Calculations on Si$_{0.61}$B$_{0.34}$Al$_{0.05}$O$_{1.358}$N$_{0.298}$ glass with r2SCAN (remark: a learned potential made the glass) yield a static dielectric constant of 4.15.
With r2SCAN, we obtain for amorphous Ta65Al27Zr8 oxide (remark: a learned potential made the glass) a static dielectric constant of 14.1.